- cubic boron phosphide, ε_biax = +1.5% in the (110) plane, all other strains zero: PBEsol average nearest-neighbour interatomic distance 1.970 Å, shortest P–neighbor distance in the first coordination shell 1.970 Å, longest P bond length in the first coordination shell 1.984 Å
- rock-salt SrS (space group Fm-3m), +3.6% uniaxial strain along [111], other dimensions held: PBEsol average nearest-neighbour interatomic distance 3.025 Å, shortest S–neighbor distance in the first coordination shell 3.025 Å, longest S bond length in the first coordination shell 3.025 Å
- CaRu2P2 (space group No. 139), same cell size and shape as CaRu2As2: PBEsol average nearest-neighbour interatomic distance 2.542 Å, average distance from the P site to its 5 nearest neighbors 2.466 Å
- ruthenium diphosphide (RuP2) (space group No. 58), same cell size and shape as RuAs2: PBEsol average nearest-neighbour interatomic distance 2.425 Å, average distance from the P site to its 4 nearest neighbors 2.452 Å
- AlBN2 (space group No. 115), under +1.5% shear between [001] and [100]: r2SCAN average nearest-neighbour interatomic distance 1.707 Å, shortest Al–neighbor distance in the first coordination shell 1.825 Å, longest Al bond length in the first coordination shell 1.841 Å
- MgHgS2 (space group No. 115), same cell size and shape as CdHgS2: PBEsol average nearest-neighbour interatomic distance 2.515 Å, average distance from the Mg site to its 4 nearest neighbors 2.492 Å
- lithium oxide (Li2O) (space group No. 225), ε_biax = +2% in the (001) plane, all other strains zero: PBEsol average nearest-neighbour interatomic distance 2.011 Å, shortest Li–neighbor distance in the first coordination shell 2.011 Å, longest Li bond length in the first coordination shell 2.011 Å
- Y3GaN4 (space group No. 115), same cell size and shape as In3GaN4: PBEsol average nearest-neighbour interatomic distance 2.083 Å, average distance from the Y site to its 4 nearest neighbors 2.167 Å
- fluorite-type nickel disilicide, -2.25% strain along [001], no Poisson relaxation: PBEsol average nearest-neighbour interatomic distance 2.316 Å, shortest Si–neighbor distance in the first coordination shell 2.316 Å, longest Si bond length in the first coordination shell 2.316 Å
- TiZr2N3 (space group No. 139), same cell size and shape as HfZr2N3: PBEsol average nearest-neighbour interatomic distance 2.207 Å, average distance from the Ti site to its 6 nearest neighbors 2.256 Å
- rubidium iodide (RbI) (space group No. 221), same cell size and shape as CsI: r2SCAN average nearest-neighbour interatomic distance 3.995 Å, average distance from the Rb site to its 8 nearest neighbors 3.995 Å
- InBN2 (space group P-4m2), -3% biaxial strain in the (001) plane, other dimensions held: PBEsol average nearest-neighbour interatomic distance 1.739 Å, shortest In–neighbor distance in the first coordination shell 2.085 Å, longest In bond length in the first coordination shell 2.085 Å
- ruthenium aluminide (RuAl) (space group No. 221), same cell size and shape as NiAl: PBEsol average nearest-neighbour interatomic distance 2.478 Å, average distance from the Ru site to its 8 nearest neighbors 2.478 Å
- CaAs2O6 (space group No. 162), same cell size and shape as CaSb2O6: PBEsol average nearest-neighbour interatomic distance 1.999 Å, average distance from the As site to its 6 nearest neighbors 1.935 Å
- Ga2AlAs3 (space group No. 119), same cell size and shape as Ga2AlP3: PBEsol average nearest-neighbour interatomic distance 2.359 Å, average distance from the As site to its 4 nearest neighbors 2.359 Å
- BaScGeH (space group No. 156), same cell size and shape as BaAlGeH: PBEsol average nearest-neighbour interatomic distance 2.262 Å, mean first-shell distance at the Sc site 1.986 Å
- RuB2-type osmium diboride, ε_biax = +2.4% in the (010) plane, all other strains zero: PBEsol average nearest-neighbour interatomic distance 1.950 Å, shortest Os–neighbor distance in the first coordination shell 2.199 Å, longest Os bond length in the first coordination shell 2.345 Å
- 1T-palladium ditelluride, -4.5% strain along [11-20], no Poisson relaxation: PBEsol average nearest-neighbour interatomic distance 2.672 Å, shortest Te–neighbor distance in the first coordination shell 2.672 Å, longest Te bond length in the first coordination shell 2.673 Å
- lithium osmate (LiOsO3) (space group No. 161), same cell size and shape as LiNbO3: PBEsol average nearest-neighbour interatomic distance 1.976 Å, average distance from the Os site to its 6 nearest neighbors 1.973 Å
- tantalum nitride (TaN) (space group No. 189), under +1.5% shear between [11-20] and [1-100]: PBEsol average nearest-neighbour interatomic distance 2.074 Å, shortest Ta–neighbor distance in the first coordination shell 2.032 Å, longest Ta bond length in the first coordination shell 2.158 Å
- GaScN2 (space group No. 156), same cell size and shape as GaAlN2: PBEsol average nearest-neighbour interatomic distance 1.900 Å, average distance from the Sc site to its 4 nearest neighbors 1.960 Å
- OsAs2 (space group No. 58), same cell size and shape as FeAs2: PBEsol average nearest-neighbour interatomic distance 2.330 Å, average distance from the Os site to its 6 nearest neighbors 2.373 Å
- Sc3AgN (space group No. 221), same cell size and shape as Sc3InN: PBEsol average nearest-neighbour interatomic distance 2.391 Å, average distance from the Ag site to its 12 nearest neighbors 3.122 Å
- Zn2STe (space group No. 115), ε_biax = +3.6% in the (001) plane, all other strains zero: PBEsol average nearest-neighbour interatomic distance 2.490 Å, shortest Te–neighbor distance in the first coordination shell 2.639 Å, longest Te bond length in the first coordination shell 2.639 Å